First-principles data

Formula, Symmetry, System, Theory, Remark, Result
W7Mo, Im-3m, "neutral W-on-Mo antisite defect, in the molybdenum-rich limit, using a cell of 32 atoms", r2SCAN+SOC, doubtful: it includes the strain energy of another functional's geometry, E_form -0.01 eV
Ca2Pt3Cu, R-3m, "neutral Ca-on-Pt antisite defect, calculated in a cell of 24 atoms", vdW-DF-C09, -, electronic density of states near the Fermi level (within about 0.4 eV) 0.421 states/eV per atom